Task: estimate the r²SCAN result for H_i diffusion in iridium.
Answer: 3D migration barrier 0.29 eV

Q: What does r2SCAN+rVV10 give for Cu5Sn2Te7 (space group #5)?
A: The D(EF) with spin-orbit interaction is 0.27 per eV per atom.